{"formula": "ZrS2", "case": "sheet", "xc": "r²SCAN+rVV10", "electron affinity [eV]": 5.27}
{"formula": "monoclinic MgSnZn2O4(010) surface", "sg": "Cm, No. 8", "case": "6.7 Å thin film", "xc": "LDA", "electron affinity [eV]": 2.83}